formula  space group  theory  result
Ta₂NbCo₉  #160  MACE-MPA-0 (machine-learned potential)  elastic constant C44 86.24 GPa; Poisson's ratio (Hill average) 0.312; longitudinal speed of sound in a polycrystal 5.769 km/s; transverse speed of sound in a polycrystal 3.015 km/s; elastic Debye temperature 436.4 K
TaTe₄  #124  MACE-MPA-0 (machine-learned potential)  elastic constant C44 22.50 GPa
K₂TaBiO₆  #123  PET-MAD-S 1.6 (machine-learned potential)  elastic constant C44 83.96 GPa; Poisson's ratio (Hill average) 0.199; longitudinal speed of sound in a polycrystal 6.481 km/s; transverse speed of sound in a polycrystal 3.974 km/s; elastic Debye temperature 546.5 K
Ba₅OSe₄  #139  SevenNet-l3i5 (machine-learned potential)  elastic constant C44 12.82 GPa; Poisson's ratio (Hill average) 0.283; longitudinal speed of sound in a polycrystal 3.510 km/s; transverse speed of sound in a polycrystal 1.931 km/s; elastic Debye temperature 196.7 K